{"formula": "LiTlBa2Mg4W2O8(PO4)4", "sg": "C2, #5", "xc": "HSE", "calculated least direct gap [eV]": 4.11, "calculated band gap with spin-orbit coupling [eV]": 4.06}
{"formula": "InAl2Sb3", "sg": "P3m1, #156", "case": "hydrogen interstitial (H_{i})", "xc": "r2SCAN+rVV10, against HSE06's band edges", "defect's donor level, below the conduction-band bottom [eV]": 1.16, "defect's acceptor level, above the valence-band top [eV]": 0.26, "defect's deepest level, from the nearer band edge [eV]": 0.26, "formation energy of interstitial H⁺ at the valence-band top [eV]": 1.56}
{"formula": "ZrV17B36 (10-12)", "sg": "P6/mmm, #191", "xc": "GGA-PBEsol", "surface energy [J/m2]": 3.3}
{"formula": "PdAgAu (110)", "sg": "Imm2, #44", "xc": "r²SCAN", "surface energy [J/m2]": 1.1}
{"formula": "MnIn14TcO24", "sg": "P-1, #2", "xc": "r²SCAN", "remark": "the magnetic order is undecided", "largest atomic moment [μB]": 4.19, "magnetisation [T]": 0.04, "lead of parallel spins over the best other order [meV per magnetic atom]": -4}
{"formula": "BeCo2O4", "sg": "Pnma, #62", "case": "NSP calculation", "xc": "r²SCAN", "volume [Å³/atom]": 8}
{"formula": "Al4SnO8", "sg": "C2/m, #12", "xc": "r²SCAN", "density [g/cm³]": 4.33, "energy above competing phases [meV/atom]": 148, "cohesive energy [eV/atom]": 5.93}
{"formula": "Sr2Mn2O4Se", "sg": "Pnma, #62", "xc": "r²SCAN", "elongation of the equilibrium shape": 1.02, "flatness of the equilibrium shape": 1.36, "share of the equilibrium shape on its main form of face [%]": 60, "mean surface energy of the equilibrium shape [J/m²]": 0.77, "formation energy of a 5 nm particle [eV per atom]": -2.345, "sphericity of the equilibrium shape": 0.90}
{"formula": "KLiBaCaH6", "sg": "F-43m", "xc": "r²SCAN", "calculated least direct gap [eV]": 3.28}
{"formula": "CuMg2AlTe4", "sg": "I-4, #82", "xc": "r2SCAN+rVV10", "net magnetic moment [μB/atom]": 0.0}
{"formula": "Li2PbTeO6", "sg": "Pnn2, #34", "xc": "r2SCAN+rVV10", "formation energy [eV/atom]": -1.5}
{"formula": "WReBe3Si", "sg": "P63mc", "case": "(10-10) surface", "xc": "r²SCAN", "work function [eV]": 5.0}